{"compound": "Ruddlesden-Popper Sr3Ti2O7 with 2 Sr replaced by La and 2 Ti replaced by Sc per 2 formula units", "system": "lowest arrangement found, stress-free, space group P-1, the ideal Ruddlesden-Popper cell's axes a ≤ b", "method": "PBEsol on r²SCAN+rVV10 geometries", "remark": "not checked against measurements", "mean Born effective charge of Ti along a [e]": 5.93, "mean Born effective charge of Ti along b [e]": 5.95, "mean Born effective charge of Ti along c [e]": 5.43, "mean Born effective charge of Sc along a [e]": 4.81, "mean Born effective charge of Sc along b [e]": 4.83, "mean Born effective charge of Sc along c [e]": 4.38}
{"compound": "perovskite SrTiO3 with 1 La for Sr and 1 Al for Ti in 4 formula units", "system": "lowest arrangement found, (001) film clamped to the lattice of SrMoO3, space group P1, pseudocubic axes a ≤ b", "method": "PBEsol on r²SCAN+rVV10 geometries", "remark": "not checked against measurements; for one orientation of the dopants", "mean Born effective charge of Ti along a [e]": 6.05, "mean Born effective charge of Ti along b [e]": 6.06, "mean Born effective charge of Ti along c [e]": 6.62, "mean Born effective charge of Al along a [e]": 3.91, "mean Born effective charge of Al along b [e]": 3.94, "mean Born effective charge of Al along c [e]": 3.98}